DFT results

At the HSE06 ΔSCF on r2SCAN+rVV10 geometries level, a surface Mg atom (bonded to 5 O; 2.2 Å below the adsorbate-free surface's top heavy atom) beside reacted NF3 (split into FN (on Mg and O) and 2 × F (on Mg)) on clean (100) surface of MgO (coverage 0.71 × 10¹⁴ cm⁻²) (remark: its lab check passed, but had no case like this; other products may be lower) shows an EB(Mg 2p3/2) − EB(substrate Mg 2p3/2) of 0.53 eV.